DFT results

1. Ir6Pt2B8I [C2/m]: r²SCAN ρ 11.02 g cm⁻³, ΔE vs. competing phases 54 meV per atom, cohesive energy 6.36 eV atom⁻¹, density of states at the Fermi energy 0.18 per eV per atom
2. Ca2 Mo1 O8 Te1 [P2, #3]: a fit to the RPA's screening (on r2SCAN's bands) screening parameter 1.41 Å⁻¹
3. Ag15 Ge8 Mg8 Se32 Tl1 [P2, #3]: HSEsol heat of formation -0.55 eV atom⁻¹
4. Ba2SrO3 [Immm], (150) surface: r²SCAN surface energy γ 0.53 J m-2
5. Au3 Zn1(0001) slab [R-3m, #166]: r²SCAN surface energy γ 0.84 J m-2
6. F6 In2 Li1 Rb1 [R3m, #160]: r2SCAN+rVV10 self-trapped hole (STH) binding energy 1.42 eV, position of the hole polaron level relative to the valence band edge 3.05 eV
7. calcite-type aluminum orthoborate: HSE06 heat of formation -2.83 eV atom⁻¹
8. Ba1 O2 Y1(10-11) slab [R-3m, #166]: r2SCAN+rVV10 workfunction 2.79 eV